First-principles data

ScMnPt6 in P4/mmm | r²SCAN+SOC | MAE/V -1.11 MJ/m³ | E$_{MCA}$ -0.85 meV per magnetic atom | spin contribution to the magnetization 0.44 T
Na3Ce2AcTe6 in C2/m | r²SCAN+rVV10 | formation enthalpy -1.59 eV/atom
Mn$_{2}$PtAu$_{4}$ in No. 12 | r²SCAN | mean Bader basin volume V$_{Bader}$ of Mn 10.9 Å^3 | mean Bader basin volume V$_{Bader}$ of Pt 18.6 Å^3 | mean Bader basin volume V$_{Bader}$ of Au 18.7 Å^3
CsSmSe$_{2}$ in No. 166 | r²SCAN+rVV10 | average QTAIM charge of Cs 0.77 e | average QTAIM charge of Sm 1.89 e | average QTAIM charge of Se -1.33 e
Mg$_{2}$OSe in No. 59 | r²SCAN | bulk modulus B$_{0}$ 90 GPa
KThF$_{5}$ in No. 15 | r²SCAN | distance to the convex hull 34 meV per atom | cohesive energy of the solid 5.68 eV/atom | density 5.26 g/cm^3 | E$_{form}$ (SOC) -4.081 eV/atom
BaPd$_{2}$GaSb in No. 129 | r²SCAN | average QTAIM charge of Ba 1.27 e | average QTAIM charge of Pd -0.69 e | average QTAIM charge of Ga 0.26 e | average QTAIM charge of Sb -0.15 e
NdMnSi2 in Cmcm | r²SCAN | shortest Si–Si bond length 2.37 Å | minimum manganese–silicon bond distance d$_{min}$ 2.45 Å | minimum neodymium–silicon bond distance d$_{min}$ 3.13 Å